compound  space group  system  experimental value  method  remark  result
Heusler MnFe2Al  -  Hg-for-Al substitution (Hg_Al), 1 in 8  -  HSE06 hybrid DFT  not the ground state  DOS within ~0.4 eV of E_F 0.434 states/eV per atom; degree of spin polarisation around E_F -41.20 %; net spin magnetization integrated over the cell 66.79 μB; maximum local spin moment 3.213 μB
Sc2S3  Fddd  (001) surface, 16.4 Å film  bulk Sc2S3 (Fddd): band gap 2.8 eV  r2SCAN+D3(BJ)  -  calculated smallest valence-to-conduction band gap at the same k-point 1.586 eV
rhombohedral Sb  R-3m  Zr substituting for Sb, 1 in 54  -  r2SCAN+D3(BJ)  -  DOS within ~0.4 eV of E_F 0.286 states/eV per atom
MgSnGe2O6  #146  two-dimensional (2D) nanosheet, 3 layers  -  r2SCAN+rVV10  doubtful  CBM depth below vacuum 2.98 eV